Calculated properties

Calculations on thermal-mode ALD of CoSi$_{2}$, step 1 Co$_{2}$(CO)$_{8}$, step 2 SiH$_{3}$Cl, on the Si-terminated CoSi$_{2}$(111) growth surface (doses: 10 Pa for 2 s then 100 Pa for 10 s, with 5 s purges) with a mean-field microkinetic model on r2SCAN+rVV10//rev-vdW-DF2 (worse than guessing on published processes) (remark: this model missed its lab check; growth from the precursor alone may be false; the model has no sink for the precursor's carbon, so any that stays limits growth; some by-products' volatility is assumed; unlimited, CVD-like growth from an endless supply of gas, off the film's composition, with solid C favoured) yield a net growth per cycle (GPC) of Co at 200 °C of 0.38 atoms/nm², a net growth per cycle (GPC) of Si at 200 °C of 0.38 atoms/nm², a net growth per cycle (GPC) of Co at 400 °C of 2500 atoms/nm² and a net growth per cycle (GPC) of Si at 400 °C of 190 atoms/nm².